formula, symmetry, case, functional, remark, result
Sc6GeTe5, C2/m, "(100) surface plane, 10.0 Å thick film", MACE-MPA-0 (machine-learned potential), -, γ_surf 0.8 J m-2
PtTaSe2Te2, P-3m1, -, optPBE-vdW, -, "near-Fermi-level density of states (DOS, window half-width ≈ 0.4 eV) 0.388 states/eV per atom"
Al2CuCo, Fm-3m, -, HSE06, -, "near-Fermi-level density of states (DOS, window half-width ≈ 0.4 eV) 0.393 states/eV per atom"
LaSr2NaS4, P2/m, "V_S^{0} (next to 1 La, 2 Na and 3 Sr), 32 atoms/cell", r²SCAN, "doubtful: the moment doesn't fit the electron count, so bands are partly filled on this k-mesh", total magnetization of the cell 1.043 μB; maximum atom-resolved spin moment 0.054 μB
cinnabar-type HgSe, -, "Pb_Hg, 1 in every 12 substituted", rVV10, -, substitution energy E_sub -0.5 eV
V2MoSe6, C2/m, "sheet, 2 layers", LDA, doubtful, "near-Fermi-level density of states (DOS, window half-width ≈ 0.2 eV) 0.376 states/eV per atom"
Hf2AlN, R-3m, "(11-20) surface, 7.9 Å film", SOGGA, -, "near-Fermi-level density of states (DOS, window half-width ≈ 0.2 eV) 0.531 states/eV per atom"
Ti3Zr2HfN6, P2/m, -, PBEsol, -, "near-Fermi-level density of states (DOS, window half-width ≈ 0.4 eV) 0.414 states/eV per atom"